We ran r2SCAN ΔSCF on r2SCAN+rVV10 geometries on an O atom (bonded to N, and to Hf of the surface) of intact adsorbed N2O on hydroxylated monoclinic HfO2(-111), with 2.3 terminal OH and 2.3 bridging OH per nm² (coverage 0.76 per nm²) (remark: not checked against measurements; less sure, as electrons probably drifted into a level that the hole pulls down) and found that its ΔBE(O 1s) vs. O bonded to N in N2O(g) is -1.04 eV and its final-state relaxation contribution to the O 1s chemical shift from oxygen bonded to nitrogen in the free N2O molecule is -1.71 eV.
When AbA/BcB/AbA/CaC/AbA-stacked 5-layer WS2 (sites lettered from the bottom, anions in capitals) is calculated with rev-vdW-DF2 with spin-orbit coupling (remark: not checked against measurements), the vacuum-aligned CBM at fractional position 0.53 along Γ→K (top-side vacuum reference) is -4.404 eV, the layer 1 contribution to the CBM (layers counted from the bottom) is 4 %, the layer 2 contribution to the CBM (layers counted from the bottom) is 10 %, the layer 3 contribution to the CBM (layers counted from the bottom) is 28 %, the layer 4 contribution to the CBM (layers counted from the bottom) is 43 % and the layer 5 contribution to the CBM (layers counted from the bottom) is 14 %.
When an In atom (neighbours O at 1.99, 2.02, 2.07 and 2.23 Å; nearest metal Zn at 2.97 Å; 2.47 Å from the defect) at an O vacancy (charge +2; the missing O was bonded to 1 In, 1 Ga and 1 Zn; nearest metals Ga at 2.1 Å, Zn at 2.1 Å, In at 2.5 Å, Ga at 3.0 Å and Zn at 3.4 Å) in InGaZnO4 (amorphous) is calculated with HSE06 ΔSCF on r2SCAN geometries (remark: not checked against measurements; a learned potential made the glass; without the cell's charged background, about 0.2 eV higher per unit of positive charge), the In 3d core-level binding energy shift relative to the In average in the defect-free film is 0.32 eV.
When tricarbonyl(1,3-cyclohexadiene)ruthenium adsorbed on a full inhibitor layer of butylphosphonic acid (bound by BuPO3H2 + OH* → PC4H10O3* + H2O; 3.4 per nm²) on a-SiO2 slab with 4.1 surface OH per nm² (1.45 nm² cell, gas at 10 Pa) is calculated with transition-state theory on r2SCAN+rVV10 (remark: not checked against measurements; one patch of a glass that a learned potential made; the slab has a lower form; with estimated vibrations), the log10 of the equilibrium site occupancy (fraction of sites) by the intact molecule at 250 °C, neglecting reactions is -8.7.
We ran r2SCAN (VASP) on β1-NiZn (No. 123) (remark: not checked against measurements) and found that its ballistic conductance per unit area across the (001) plane is 1.05 ×10¹⁵ S/m², its ballistic conductance per unit area across the (100) plane is 0.679 ×10¹⁵ S/m², its ballistic conductance per unit area across the (110) plane is 0.587 ×10¹⁵ S/m², its ballistic conductance per unit area across the (101) plane is 0.775 ×10¹⁵ S/m², its ballistic conductance per unit area across the (111) plane is 0.727 ×10¹⁵ S/m² and its orientation-averaged ballistic conductance per unit area is 0.762 ×10¹⁵ S/m².
When one CO2 molecule in a-SiOCN (11 at.% H, Si40O40N18C10H14 supercell) (at one cell's bottleneck, in a ring of 8 Si, 1 C, 1 N and 6 O atoms, centred 1.93 Å from the nearest atom of the undisturbed glass, closest contact O to O 2.40 Å) is calculated with PBE0-D3(BJ) on r2SCAN+rVV10 geometries (remark: not checked against measurements; the glass is a bond-switching model; for the intact gas, which may also react with the glass), the permeation activation energy E_P (maximum along the most favorable pathway through the glass, measured from the free gas) is 1.78 eV and the E_TS − E_min for diffusion (TS: highest point of the easiest path through the glass, min: lowest-energy site) is 2.27 eV.
We ran r2SCAN+rVV10 on the etch step (*Si)Si(OH)3 → *Si(OH) + Si(OH)2(g) (Si(OH)2 leaving) on Si(111):H (1 H per top Si) (1.15 nm² cell) (remark: the saddle covers only part of the step) and found that its zero-point correction to the activation barrier is -0.05 eV.
When CH3CHNHCH3 on Ru(0001) is calculated with r2SCAN+rVV10//rev-vdW-DF2 (remark: the same calculation in rev-vdW-DF2 missed its lab check), the formation energy referenced to gas-phase CH4, NH3 and H2 is 1.41 eV.
When NH3 on W(110) is calculated with detailed balance with unit sticking on r2SCAN+rVV10//rev-vdW-DF2 (remark: the same calculation in rev-vdW-DF2 missed its lab check on binding energies), the log10(k_d/s⁻¹) for desorption at 200 °C is 2.2, the log10(k_d/s⁻¹) for desorption at 300 °C is 4.4 and the log10(k_d/s⁻¹) for desorption at 400 °C is 6.0.
We ran DD-PBE0 on HSE06 geometries on vanadium (V, which isn't a vacancy) on Zn's site in wurtzite ZnO (P63mc) (charge +2, spin 1/2, about Cs symmetry, nucleus: Zn with 4 O at 1.93 to 2.11 Å, 3.27 Å from the atom with the most spin, mean of 2 alike) (remark: the isotropic part lacks core polarization) and found that its ⁶⁷Zn Fermi contact parameter a is 3.98 MHz and its b(⁶⁷Zn) (hyperfine convention A∥ = a + 2b) is 0.34 MHz.
We ran r2SCAN on an O atom (bonded to 1 In and 3 Zn; 3.84 Å from the defect) at interstitial H (charge -1; as a hydroxyl; nearest metals Zn at 2.3 Å, Zn at 2.4 Å, Ga at 2.5 Å, Ga at 2.6 Å and In at 2.6 Å) in amorphous In-Ga-Zn oxide (In:Ga:Zn = 3:1:1) (remark: not checked against measurements; a learned potential made the glass; it may ionize in a larger cell; metals trap two of the electrons, and in HSE06 such forms are almost never as stable as charge +1; without the cell's charged background, about 0.2 eV higher per unit of positive charge; with the core hole its sign may differ) and found that its O 1s XPS binding energy shift (initial-state approximation) referenced to the mean of all O sites in the defect-free film is 0.32 eV and its initial-state O 1s core-level shift (CLS) from the same atom's binding energy in the pristine structure is 0.09 eV.
We ran r2SCAN on a Zn atom (bonded to 4 O at 1.88 to 2.11 Å) in amorphous gallium-zinc oxide (5:1 Ga:Zn) (defect-free, quenched sample 2) (remark: such values missed their lab check; a learned potential made the glass) and found that its ⁶⁷Zn quadrupole coupling C_Q (eQV_zz/h) is 40.3 MHz and its quadrupolar asymmetry parameter η_Q is 0.68.
We ran RPBE on r2SCAN geometries on Be substituting for Rh at the (111) coherent twin boundary in Rh (No. 225) (remark: not checked against measurements) and found that its segregation energy at the site closest to the fault plane (negative = bound) is -0.088 eV.
We ran r2SCAN + Landauer transport on the Σ59 (7-13)[11-2] symmetric tilt grain boundary in rock-salt HfN (remark: this method missed its lab check on pure metals' clean boundaries; may not be converged) and found that its area-normalized resistance is 1.79 fΩ m², its mean electron reflectance is 66.8 % and its Landauer G/A is 0.3722 ×10¹⁵ S/m².
We ran B3LYP-D4/C-PCM on the oxidative attack of aqueous HO2⁻ on the Si–Ge bond of the Si(GeH3)2F–GeH3 cluster model of SiGe (3 further explicit waters, etchant at 1 mol/L, multistep oxidation) (remark: this method missed its lab check; rough, as its top isn't a saddle; ωB97M-V's barriers for Ge and SiGe are far above those from measured etch rates) and found that its ΔG(lower → upper point) at T = 25 °C using the barrier-determining pair from ωB97M-V is 28.1 kJ/mol.
When SiF4 adsorbed at the fluorinated (0001) face of α-Al2O3, 15.3 bridging F per square nanometre (coverage 0.73 per nm², intact) is calculated with HSE06-D3//r2SCAN+rVV10 (remark: not checked against measurements), the adsorption energy, negative when adsorption is favourable is -0.26 eV.